Formula & Symmetry & System & Theory & Remark & Theoretical band gap [eV] \\
\hline
Sb6Se2Te7 & Cm & - & HSEsol & - & 0.4 \\
CaAg2S2 & P-3m1 & (11-20) surface, 6.2 Å film & HISS & - & 2.4 \\
FeCoNi$_{2}$ & P$\bar{3}$m1 & - & PBEsol & - & 0.0 \\
TiMo$_{2}$ (110) & I4/mmm & t$_{film}$ = 6.6 Å & LDA & - & 0.0 \\
ordered Si$_{2}$Se$_{0.5}$S$_{0.5}$ & P$\bar{1}$ & - & rev-vdW-DF2 & doubtful: it relaxed to a cell whose proportions differ from the given one's by over 8% & 0.0 \\
SrS$_{2}$O$_{6}$ & R3 & free-standing 2D crystal, layer count 1 & N12-SX & - & 7.6 \\
Sr2CaAg3 & P-3m1 & (10-10) surface, 13.9 Å film & PBEsol & - & 0.0 \\
Bi2Sb4STe8 & Cm & - & HSE06+D3 & - & 0.5 \\